Simulation summary

According to harmonic transition-state theory on r2SCAN+rVV10//rev-vdW-DF2, the formation of SiH(CH3)2* and CH3* from SiH(CH3)3* on the (0001) facet of Ru already carrying 5.9 CH3* per nm² (slab cell with a surface area of 1.02 nm²) (remark: the same calculation in rev-vdW-DF2 missed its lab check on clean surfaces' barriers; an adsorbed state may be short-lived; only an estimate, as no saddle converged; may be too fast, as any rise to the separated fragments isn't counted) has a log10 of the rate constant of the forward reaction in s⁻¹ at 200 °C of 5.9, a log10 of the rate constant of the forward reaction in s⁻¹ at 300 °C of 6.8 and a log10 of the rate constant of the forward reaction in s⁻¹ at 400 °C of 7.4.

According to harmonic transition-state theory on RPBE//rev-vdW-DF2, the reaction Ni(tmeda)* → Ni(CH3N(CH3)CH2CHN(CH3)CH3)* + H* on Ni/Si-terminated NiSi(010) (axes b < a < c) (tmeda: tetramethylethylenediamine) (remark: the barrier may be too low, as DFT didn't follow the whole path; the barrier may be far too high, as the path may not begin at the reactant's lowest pose) has a log10 of the rate constant of the forward reaction in s⁻¹ at 200 °C of 7.0, a log10 of the rate constant of the forward reaction in s⁻¹ at 300 °C of 8.5, a log10 of the rate constant of the forward reaction in s⁻¹ at 400 °C of 9.6 and a log10(k_rev/s⁻¹) at 300 °C, per site at unit coverages of 4.8.

At the harmonic transition-state theory on optB88-vdW//rev-vdW-DF2 level, the surface reaction Hf(CH3O)* ⟶ Hf* + CH3O* over Si-terminated HfSi (210) in the b < c < a axis setting (remark: the same calculation in rev-vdW-DF2 missed its lab check on barriers; the saddle has no imaginary mode on a rigid slab) shows a log10 of the rate constant of the forward reaction in s⁻¹ at 200 °C of -2.5, a log10 of the rate constant of the forward reaction in s⁻¹ at 300 °C of 0.2, a log10 of the rate constant of the forward reaction in s⁻¹ at 400 °C of 2.1 and a log10(k_rev/s⁻¹) at 300 °C, per site at unit coverages of 7.9.

At the harmonic transition-state theory on rev-vdW-DF2 level, the reaction MoO2F2* → MoO2F* + F* on Mo(110) precovered with 10.7 F per nm² (1.12 nm² cell) (remark: this method missed its lab check on clean surfaces' barriers; the layer rearranges into a higher form than its reference, and a lower one may exist; the layer has a lower arrangement that the search missed; the saddle has no imaginary mode on a rigid slab; an earlier saddle may be higher; may be too fast, as any rise to the separated fragments isn't counted) shows a log10 of the rate constant of the forward reaction in s⁻¹ at 200 °C of 11.2, a log10 of the rate constant of the forward reaction in s⁻¹ at 300 °C of 11.4 and a log10 of the rate constant of the forward reaction in s⁻¹ at 400 °C of 11.5.

At the harmonic transition-state theory on r2SCAN+rVV10//rev-vdW-DF2 level, the reaction CH3CH2CHCH2* → CH3CHCHCH2* + H* on Rh(100) (remark: the same calculation in rev-vdW-DF2 missed its lab check on barriers) shows a log10 of the rate constant of the forward reaction in s⁻¹ at 200 °C of 12.1, a log10 of the rate constant of the forward reaction in s⁻¹ at 300 °C of 12.2, a log10 of the rate constant of the forward reaction in s⁻¹ at 400 °C of 12.3, a log10(k_rev/s⁻¹) at 300 °C, per site at unit coverages of 5.9 and a log10 of the reaction probability per gas-surface collision at 300 °C of 0.0.

According to harmonic transition-state theory on rev-vdW-DF2, the decomposition CHCHCHC* → CHCHC* + CH* on θ-CuAl2(101) with Al/Cu termination (remark: this method missed its lab check on barriers) has a log10 of the rate constant of the forward reaction in s⁻¹ at 200 °C of -1.9, a log10 of the rate constant of the forward reaction in s⁻¹ at 300 °C of 0.7, a log10 of the rate constant of the forward reaction in s⁻¹ at 400 °C of 2.5 and a log10(k_rev/s⁻¹) at 300 °C, per site at unit coverages of 3.1.

According to harmonic transition-state theory on rev-vdW-DF2, MoOCl4* → MoCl4* + O* on the Si-terminated Mo3Si(110) surface with 3.0 N(CH3)2/nm² preadsorbed (slab cell with a surface area of 1.35 nm²) (remark: this method missed its lab check on clean surfaces' barriers; the barrier may be too high, as the path starts above the reactants' lowest state; the saddle has no imaginary mode on a rigid slab; the layer rearranges into a higher form than its reference, and a lower one may exist; may be too fast, as any rise to the separated fragments isn't counted) has a log10 of the rate constant of the forward reaction in s⁻¹ at 200 °C of 8.1, a log10 of the rate constant of the forward reaction in s⁻¹ at 300 °C of 9.0, a log10 of the rate constant of the forward reaction in s⁻¹ at 400 °C of 9.6 and a log10 γ (reaction probability per gas-phase collision with the surface, no blocking by the layer, 300 °C) of 0.0.

At the harmonic transition-state theory on rev-vdW-DF2 level, the reaction Ir(C2H4)2(acac)* + O* → Ir(C2H4)2* + CH3C(O)2CHC(CH3)O* on Ir(211) precovered with 7.7 O per nm² (1.82 nm² cell, acac: acetylacetonate) (remark: this method missed its lab check on clean surfaces' barriers; the barrier may be too high, as the path starts above the reactants' lowest state; the path may rise further; only an estimate, as no saddle converged; may be too fast, as any rise to the separated fragments isn't counted) shows a log10 of the forward reaction rate per site in s⁻¹ at unit coverages and 200 °C of -15.9, a log10 of the forward reaction rate per site in s⁻¹ at unit coverages and 300 °C of -11.1 and a log10 of the forward reaction rate per site in s⁻¹ at unit coverages and 400 °C of -7.8.